According to revPBE, a sheet of Pb3ICl5 has an average electron effective mass of 0.42 m₀.

According to GGA-PBE, erniggliite (Tl2As2SnS6) (+2.4% (0001) biaxial strain) has an average electron effective mass of 0.55 m₀.

At the r²SCAN level, thorianite (ThO2) (ε_biax = +2% in the (001) plane, all other strains zero) (remark: doubtful) shows an average electron effective mass of 1.61 m₀.

According to optB88-vdW, ordered Zn0.5Cd0.5Te [P3m1] ([11-20] axis strained uniaxially by -1.5%) has an average electron effective mass of 0.06 m₀.

At the r²SCAN level, Al1 In2 P2 Sb1 [Imm2] ([001] axis strained uniaxially by +2%) shows an average electron effective mass of 0.09 m₀.

According to r²SCAN, ZnHfO3 [Cm] has an average electron effective mass of 0.39 m₀.

According to r²SCAN+D3(BJ), Br4 Zr1 [P2/c] (remark: doubtful) has an average electron effective mass of 3.16 m₀.

At the LDA level, S1 Se2 Zn3 [P3m1] ([1-100] axis strained by +1%, remaining dimensions unchanged) shows an average electron effective mass of 0.11 m₀.

According to MS2, Ge1 O3 Ti1 [R-3] (-1% (0001) biaxial strain) has an average electron effective mass of 1.46 m₀.

According to GFN1-xTB (tight binding), TiO2(B) [C2/m] (-3% uniaxial strain along [010]) (remark: doubtful) has an average electron effective mass of 2.40 m₀. Measurements on unstrained TiO2 (anatase, I41/amd) find an electron mass of 1 m_e (single crystal).

According to LDA, LuTaO4 [I-4m2] (remark: doubtful) has an average electron effective mass of 0.47 m₀.

According to GGA-PBE, Rb2Li2AsBr [R3m] has an average electron effective mass of 0.24 m₀.